- KGdBeF6 (P21/m): r2SCAN shifted to the HSE06 gap optical absorption edge at 1 μm⁻¹ (direct transitions only) 9.86 eV, calculated absorption onset relative to the band gap 0.26 eV, optical absorption edge at 10 μm⁻¹ (direct transitions only) 10.02 eV, α$_{direct}$ at λ = 589 nm 0.00 per μm, maximum theoretical PV efficiency for a 0.5-micrometer-thick absorber (direct absorption only) 0.0 %
- orthorhombic Cs$_2$HgPb (Cmcm, no. 63): r2SCAN electron density-of-states effective mass 0.93 m0, conduction-band effective DOS at room temperature 2.3e+19 cm^-3, ΔE to next CB 0.09 eV, hole effective mass 1.2 m0, density-of-states mass m$_d$* for holes 1.4 m0, N$_v$ at room temperature 4.3e+19 cm^-3
- trigonal Ca$_3$Au$_2$Sb (P$\bar{3}$m1, no. 164): r2SCAN elastic stiffness constant C$_{11}$ 85.3 GPa, elastic stiffness constant C$_{12}$ 36.4 GPa, elastic stiffness constant C$_{13}$ 33.0 GPa, elastic stiffness constant C$_{33}$ 48.9 GPa, elastic stiffness constant C$_{44}$ 23.7 GPa, elastic stiffness constant C$_{14}$ -1.0 GPa
- tetragonal LaHfPt (P4/nmm, no. 129): r2SCAN density of states at the Fermi level 0.75 per eV per atom
- L12 Fe$_3$Al (Pm$\bar{3}$m, no. 221): r2SCAN Bader volume averaged over Fe sites 13.6 Å^3, Bader volume averaged over Al sites 7.6 Å^3
- monoclinic TlCu$_3$S$_2$ (C2/m, no. 12): r2SCAN VBM-referenced center of mass of the occupied S 3p partial DOS -4.25 eV
- triclinic KHg(HF$_2$)F$_4$ (P$\bar{1}$, no. 2): HSE06 calculated bandgap 2.7 eV
- orthorhombic Ba$_2$SnGeTe$_5$ (Cmc2$_1$, no. 36): r2SCAN+rVV10 cell volume per atom 36 Å³ per atom
- Cs4KTl3Br8 (R-3m): r2SCAN+rVV10 K–Br nearest-neighbor distance 3.31 Å, Tl–Br nearest-neighbor distance 3.34 Å, Cs–Br nearest-neighbor distance 3.56 Å
- triclinic C$_{14}$H$_{12}$N$_4$O$_5$ (P$\bar{1}$, no. 2): r2SCAN+rVV10 shifted to the HSE06 gap calculated absorption onset relative to the band gap 0.03 eV, optical absorption edge at 10 μm⁻¹ (direct transitions only) 2.37 eV, α$_{direct}$ at λ = 589 nm 0.00 per μm, maximum theoretical PV efficiency for a 0.5-micrometer-thick absorber (direct absorption only) 15.3 %
- rhombohedral RbGdS$_2$ (R$\bar{3}$m, no. 166): r2SCAN+rVV10 unsigned quadrupole coupling constant (QCC) of Gd 156 MHz, highest Gd NQR frequency 78.1 MHz, S-site V$_{zz}$ 0.01 ×10²¹ V/m², asymmetry parameter η of the S EFG tensor 0.69, unsigned quadrupole coupling constant (QCC) of S 0.016 MHz, highest S NQR frequency 0.009 MHz
- orthorhombic YAgTe$_2$ (Amm2, no. 38): r2SCAN+rVV10 silver 4d density of states at the Fermi energy per eV per silver atom 0.058, yttrium 4d density of states at the Fermi energy per eV per yttrium atom 0.21, tellurium 5s density of states at the Fermi energy per eV per tellurium atom 0.004, tellurium 5p density of states at the Fermi energy per eV per tellurium atom 0.14
- orthorhombic ZrTi (Amm2, no. 38): r2SCAN (remark: metallic, and in good metals electrons carry most of the heat) B/G 2.40, P-wave velocity V$_P$ 5.31 km s⁻¹, shear wave velocity 2.74 km s⁻¹, mean sound speed 3.07 km s⁻¹, Debye temperature θ$_D$ 335 K, minimum lattice thermal conductivity κ$_{min}$ 0.80 W/(m K)
- orthorhombic Ba$_3$Sr$_4$Ca (Immm, no. 71): r2SCAN density ρ 2.84 g/cc
- monoclinic Y$_6$GaS$_5$ (C2/m, no. 12): r2SCAN elastic stiffness constant C$_{11}$ 157 GPa, elastic stiffness constant C$_{12}$ 43.7 GPa, elastic stiffness constant C$_{13}$ 60.0 GPa, elastic stiffness constant C$_{22}$ 158 GPa, elastic stiffness constant C$_{23}$ 60.5 GPa, elastic stiffness constant C$_{33}$ 140 GPa
- tetragonal Ba$_2$ZnGa$_4$Al$_3$ (P$\bar{4}$m2, no. 115): r2SCAN Bader volume averaged over Ba sites 26.2 Å^3, Bader volume averaged over Zn sites 19.3 Å^3, Bader volume averaged over Ga sites 26.5 Å^3, Bader volume averaged over Al sites 15.8 Å^3